Calculated properties

We ran HSE06 on V(Ca)^{0} in CaC6 [P63/mmc] (supercell size: 42 atoms, chemical potential limit: Ca-rich) (remark: doubtful: it includes the strain energy of another functional's geometry) and found that its formation energy E_f is 0.46 eV.